First-principles data

Zn₄NiMnGa₂ in P4/mmm, #123; HSE06 (remark: not the ground state); calculated bandgap energy: 0.00 eV
NaBaSrO₆At in F4̄3m, #216; MN15-L; calculated bandgap energy: 2.02 eV
molybdenum monocarbide (MoC) in P6̄m2, #187, in the unit cell of VC; LDA; calculated bandgap energy: 0.00 eV; vs measured: unstrained MoC (phase not stated): band gap = 0 eV (a metal, no gap)
ZnPbTi₄N₂ in P6̄m2, #187, ε_biax = +1.6% in the (0001) plane; PBEsol; calculated bandgap energy: 0.00 eV
Mo₃Pt₁₂Al in P4/mmm, #123; HISS; calculated bandgap energy: 0.00 eV
potassium hexafluorophosphate (KPF₆) in R3̄, #148, shear strain of +1.8% between the [0001] and [112̄0] directions; optB88-vdW (remark: doubtful: the cell may not be fully relaxed); calculated bandgap energy: 7.56 eV
Cd₂HfZrN₄ in Imma, #74, Imma atomic arrangement with 62% mixed pairs; HSE06 (remark: doubtful); calculated bandgap energy: 0.27 eV
Zn₅Ir₆Al in Immm, #71, under uniaxial strain of +2% in the [100] direction, other dimensions fixed; HSE06; calculated bandgap energy: 0.00 eV